DFT results

crystal & space group & functional & result \\
\hline
La$_{8}$RuCu$_{2}$ & C2/m, No. 12 & r2SCAN & free-carrier plasma frequency 2.42 eV; root-mean-square Fermi velocity 2.62 ×10⁵ m/s; resistivity–mean free path product (ρλ) 24.2 ×10⁻¹⁶ Ω m²; lowest plasma frequency ω$_{p}$ 1.89 eV; maximum plasma frequency 2.72 eV; ρ × λ (best axis) 20.2 ×10⁻¹⁶ Ω m² \\
TaNb$_{3}$Zn$_{8}$ & P3m1, No. 156 & r2SCAN & free-carrier plasma frequency 2.37 eV; root-mean-square Fermi velocity 2.80 ×10⁵ m/s; resistivity–mean free path product (ρλ) 31.8 ×10⁻¹⁶ Ω m²; lowest plasma frequency ω$_{p}$ 2.23 eV; maximum plasma frequency 2.63 eV; ρ × λ (best axis) 29.9 ×10⁻¹⁶ Ω m² \\
Fr$_{2}$GaF$_{5}$ & P4/mmm, No. 123 & r2SCAN & 4s orbital population per Ga atom (occupied states) 0.4; occupied Ga 4s band center relative to the valence band maximum -4.59 eV; 4p orbital population per Ga atom (occupied states) 0.6; occupied Ga 4p band center relative to the valence band maximum -2.91 eV; 2p orbital population per F atom (occupied states) 5.7; occupied F 2p band center relative to the valence band maximum -1.13 eV \\
C$_{30}$H$_{22}$Cl$_{4}$CuN$_{8}$O$_{4}$ & P$\bar{1}$, No. 2 & r²SCAN+rVV10 & avg. Bader charge (Cu) 1.20 e; avg. Bader charge (C) 0.35 e; avg. Bader charge (O) -1.21 e; avg. Bader charge (N) -0.94 e; avg. Bader charge (H) 0.07 e; avg. Bader charge (Cl) -0.21 e \\
Ba$_{2}$Pd$_{5}$P & I4mm, No. 107 & r2SCAN & imaginary dielectric function ε$_{2}$ (interband only) at 0.5 eV 15; imaginary dielectric function ε$_{2}$ (interband only) at 0.75 eV 16; imaginary dielectric function ε$_{2}$ (interband only) at 1 eV 9.9; imaginary dielectric function ε$_{2}$ (interband only) at 1.25 eV 10; imaginary dielectric function ε$_{2}$ (interband only) at 1.5 eV 14; imaginary dielectric function ε$_{2}$ (interband only) at 2 eV 15 \\
Rh$_{2}$CuZn$_{3}$ & P4/mmm, No. 123 & r2SCAN & electronic density of states at the Fermi level N(E$_{F}$) 0.26 per eV per atom \\
VRh$_{8}$Ga$_{2}$ & C2/m, No. 12 & r2SCAN & calculated electronic band gap 0.00 eV \\
Tl2PaU2S6 & C2/m & r²SCAN+rVV10 & total magnetic moment per atom 0.00 μB per atom \\